Computed values

According to r2SCAN+U ΔSCF, NaLiAl<sub>2</sub>O<sub>4</sub> (space group R-3m) has a Eu²⁺ Stokes shift of 0.23 eV and an energy distance of the 5d state of divalent europium below the bottom of the conduction band of 1.69 eV.